DFT results

Calculations on a (110) slab of La5Si2Bi2 (Cmce, #64) (terminated by half a layer of La over La and Si) with r²SCAN+rVV10 yield a surface energy σ of 1.03 J/m2.

With DFT-r2SCAN, we obtain for the (101) surface of Na2ZnV2O7 (P-421m) (ending in O (out of 3 O) over Na, 2 O (out of 3 O) and V) a surface energy σ of 0.41 J/m2.